## oxygen vacancy occupied by two hydrogen atoms in low-density amorphous InGaZnO₄ (5.24 g/cm³), site average
HISS + transition-state theory with r²SCAN prefactors results
remark: a learned potential made the glass; not checked against measurements
log10 k, k in s⁻¹, for the lowest-barrier conversion of two H on metals into H₂, charge state 0, 100 °C: -7.3
log10 k, k in s⁻¹, for the lowest-barrier conversion of two H on metals into H₂, charge state 0, 250 °C: -1.5
log10 k, k in s⁻¹, for the lowest-barrier conversion of two H on metals into H₂, charge state 0, 400 °C: 1.8

## O vacancy holding two H in amorphous In-Ga-Zn oxide (In:Ga:Zn = 1:3:2), site average
HISS + transition-state theory with r²SCAN prefactors results
remark: a learned potential made the glass; not checked against measurements
log10(Γ/s⁻¹) of the minimum-barrier 2 H(metal) → H(metal) + hydroxyl transition, q = 0, T = 100 °C: -7.8
log10(Γ/s⁻¹) of the minimum-barrier 2 H(metal) → H(metal) + hydroxyl transition, q = 0, T = 250 °C: -1.7
log10(Γ/s⁻¹) of the minimum-barrier 2 H(metal) → H(metal) + hydroxyl transition, q = 0, T = 400 °C: 1.8

## O vacancy holding two H in amorphous In-Ga-Zn oxide (In:Ga:Zn = 2:3:1), site average
HISS + transition-state theory with r²SCAN prefactors results
remark: a learned potential made the glass; not checked against measurements; in r2SCAN it would probably ionise first at some sites
log10 rate constant (s⁻¹) at 100 °C for M–H → M′–H transfer over the lowest barrier, q = 0: -4.9
log10 rate constant (s⁻¹) at 250 °C for M–H → M′–H transfer over the lowest barrier, q = 0: 0.2
log10 rate constant (s⁻¹) at 400 °C for M–H → M′–H transfer over the lowest barrier, q = 0: 3.0